Calculated properties

hexagonal Au3Cu3Sn2 [P-6m2], -1% biaxial strain in the (0001) plane / r²SCAN / density of states N(E) averaged over approximately E_F ± 0.2 eV 0.251 states/eV per atom / average in-plane stress (tensile positive) -0.814 GPa
trigonal ZrWC [P3m1] / PBE / density of states N(E) averaged over approximately E_F ± 0.2 eV 0.523 states/eV per atom / average Fermi velocity 2.054 10⁵ m/s
HfTi2NbSi4 [Pmmm] / vdW-DF / density of states N(E) averaged over approximately E_F ± 0.2 eV 0.571 states/eV per atom
α-tungsten / r²SCAN / density of states N(E) averaged over approximately E_F ± 0.2 eV 0.431 states/eV per atom / average Fermi velocity 8.148 10⁵ m/s
trigonal WZrSe2Te2 [P3m1], on the lattice of WMoSe2Te2 / rev-vdW-DF2 / density of states N(E) averaged over approximately E_F ± 0.2 eV 0.561 states/eV per atom
Fe2Co4PbSi [R-3m], +1% biaxial strain in the (0001) plane, other dimensions held / PBEsol / density of states N(E) averaged over approximately E_F ± 0.2 eV 0.678 states/eV per atom / spin polarization P close to the Fermi level -29.23 % / maximum spin magnetic moment on a single atom 2.761 μB
trigonal Ga2PSb [P3m1], on the lattice of In2PSb / r²SCAN / density of states N(E) averaged over approximately E_F ± 0.2 eV 0.078 states/eV per atom
CdSiSeTe2, 2D slab, +1% uniaxial strain in its plane, at right angles to a shortest lattice vector / PBE+SOC (remark: doubtful) / density of states N(E) averaged over approximately E_F ± 0.2 eV 0.388 states/eV per atom
Sn5Ge3 [Cm], Cm order with 75% unlike pairs / PBEsol / density of states N(E) averaged over approximately E_F ± 0.2 eV 0.069 states/eV per atom
tetragonal MgPbBi2 [P4/mmm], +1.2% biaxial strain in the (001) plane / LDA / density of states N(E) averaged over approximately E_F ± 0.2 eV 0.482 states/eV per atom / average Fermi velocity 9.359 10⁵ m/s / average in-plane stress (tensile positive) 0.634 GPa
orthorhombic VNbO4 [Cmmm] / PBE / density of states N(E) averaged over approximately E_F ± 0.2 eV 0.557 states/eV per atom / spin polarization P close to the Fermi level 84.31 % / maximum spin magnetic moment on a single atom 1.598 μB
orthorhombic AuAg3 [Pmmn], +1.2% uniaxial strain along [010] / PBE / density of states N(E) averaged over approximately E_F ± 0.2 eV 0.238 states/eV per atom
Zr2InN MAX phase / r²SCAN / density of states N(E) averaged over approximately E_F ± 0.2 eV 0.393 states/eV per atom
cubic LuDyFe4 [F-43m], -2.4% biaxial strain in the (001) plane / PBEsol / density of states N(E) averaged over approximately E_F ± 0.2 eV 1.964 states/eV per atom / spin polarization P close to the Fermi level 57.68 % / maximum spin magnetic moment on a single atom 4.998 μB / strain energy 8.583 meV atom⁻¹ / average in-plane stress (tensile positive) -4.738 GPa
monoclinic CoPt3GeSi3 [Pm], +1.5% uniaxial strain along [100], other dimensions held / PBE / density of states N(E) averaged over approximately E_F ± 0.2 eV 0.308 states/eV per atom / strain energy 2.737 meV atom⁻¹ / uniaxial tensile stress (negative in compression) 3.894 GPa
rhombohedral HfNbO4 [R-3m] / r²SCAN / density of states N(E) averaged over approximately E_F ± 0.2 eV 0.978 states/eV per atom
hexagonal AgCu2Sn [P-6m2] / PBEsol / density of states N(E) averaged over approximately E_F ± 0.2 eV 0.409 states/eV per atom / average Fermi velocity 9.533 10⁵ m/s
rhombohedral Hf2Ta2NbC5 [R-3m] / PBEsol / density of states N(E) averaged over approximately E_F ± 0.2 eV 0.266 states/eV per atom
WReS3Se, 2D slab / r2SCAN+rVV10 / density of states N(E) averaged over approximately E_F ± 0.2 eV 0.485 states/eV per atom
face-centered cubic gold / WC / density of states N(E) averaged over approximately E_F ± 0.2 eV 0.285 states/eV per atom / average Fermi velocity 13.36 10⁵ m/s / Voigt–Reuss–Hill shear modulus 23.42 GPa / VRH-averaged elastic modulus E 67.25 GPa / elastic stiffness c11 191.3 GPa / elastic stiffness c12 165.4 GPa [observed: shear modulus 27 GPa (fcc), Young's modulus 80 GPa (fcc, 293 K), C11 192.3 GPa (fcc, 298 K), C12 159 GPa (fcc)]
tetragonal ZrTiN2 [P4/mmm], -1.2% biaxial strain in the (001) plane / PBEsol / density of states N(E) averaged over approximately E_F ± 0.2 eV 0.418 states/eV per atom / average Fermi velocity 7.156 10⁵ m/s
tetragonal Pb2FeNbO6 [P4/mmm] / revPBE (remark: not the ground state) / density of states N(E) averaged over approximately E_F ± 0.2 eV 0.240 states/eV per atom / spin polarization P close to the Fermi level -48.53 % / maximum spin magnetic moment on a single atom 3.378 μB [observed: PbFe0.5Nb0.5O3 (alloy, rhombohedral perovskite, R3): ordered moment 0.8 μB (polycrystal, for Fe, 77 K, neutron diffraction)]
hexagonal Ba6AgIn [P-6m2], at 0.5 GPa / PBEsol / density of states N(E) averaged over approximately E_F ± 0.2 eV 1.394 states/eV per atom
cubic CeLaOs4 [F-43m] / PBEsol (remark: doubtful) / density of states N(E) averaged over approximately E_F ± 0.2 eV 0.805 states/eV per atom
Zr2AlN MAX phase, +2% biaxial strain in the (0001) plane / PBE / density of states N(E) averaged over approximately E_F ± 0.2 eV 0.398 states/eV per atom / strain energy 10.97 meV atom⁻¹ / average in-plane stress (tensile positive) 5.303 GPa
Pd2Ni2GeSi3 [Pm], -3.6% biaxial strain in the (010) plane / r²SCAN / density of states N(E) averaged over approximately E_F ± 0.2 eV 0.251 states/eV per atom
orthorhombic nickel monosilicide [Pmmn] / WC / density of states N(E) averaged over approximately E_F ± 0.2 eV 0.279 states/eV per atom / average Fermi velocity 5.793 10⁵ m/s
Heusler Rh2CuSn [Fm-3m], +3.6% biaxial strain in the (001) plane, other dimensions held / PBE / density of states N(E) averaged over approximately E_F ± 0.2 eV 0.425 states/eV per atom / average Fermi velocity 4.831 10⁵ m/s / strain energy 40.86 meV atom⁻¹ / average in-plane stress (tensile positive) 11.23 GPa
tetragonal NaBaIn2GaP4 [P-42m] / PBEsol+D3(BJ) (remark: doubtful) / density of states N(E) averaged over approximately E_F ± 0.2 eV 0.054 states/eV per atom
NbW2S6, 2D slab, -2% biaxial strain in its plane / r2SCAN+rVV10 / density of states N(E) averaged over approximately E_F ± 0.2 eV 0.428 states/eV per atom
face-centered cubic rhodium / MS2 / density of states N(E) averaged over approximately E_F ± 0.2 eV 1.189 states/eV per atom / average Fermi velocity 6.401 10⁵ m/s
hexagonal LiHgB2 [P-6m2], at 6 GPa / revTPSS / density of states N(E) averaged over approximately E_F ± 0.2 eV 0.294 states/eV per atom / average Fermi velocity 6.398 10⁵ m/s